According to PET-OMAD-S (machine-learned potential), ZrV2C2 in R-3m, no. 166 has a bulk modulus B of 190 GPa.
At the PBEsol level, SrTl2P2 in P6_3/mmc, no. 194 shows a bulk modulus B of 48 GPa.
According to PBEsol, Hg4SSe3 in Pmm2, no. 25 has a bulk modulus B of 53 GPa.
According to SevenNet-l3i5 (machine-learned potential), LaZnGe in P6_3/mmc, no. 194 has a bulk modulus B of 68 GPa.
At the r2SCAN level, CoNi2Sb8 in P-1, no. 2 shows a bulk modulus B of 82 GPa.
At the MACE-MPA-0+D3(BJ) (machine-learned potential) level, Ga5Al3Te3Se5 in P3m1 shows a bulk modulus B of 33 GPa.
According to PBEsol, Nb3Rh in Pm-3n has a bulk modulus B of 220 GPa.
According to PET-OMat-S (machine-learned potential), La5Cd2Sn in I4/mcm, no. 140 has a bulk modulus B of 38 GPa.